| Formula | Method | Remark | Result |
|---|---|---|---|
| cubic Rb₂TeCl₆(111)/cubic Ge(111) | r²SCAN+rVV10 | - | ideal work of separation (W_sep) 0.499 J m⁻²; shortest nearest-neighbor distance across the interface 2.27 Å; interface dipole barrier -0.616 eV |
| junction between NaTaO₃ and Ba₀.₅Pb₀.₅Hf₀.₂₅Ge₀.₇₅O₃, (001) orientation, at the in-plane lattice constant of LaGaO₃ | a dielectric-dependent hybrid + SOC | this method failed a lab check: barrier for electrons | conduction band offset ΔEc (positive if lower in NaTaO₃) -0.143 eV |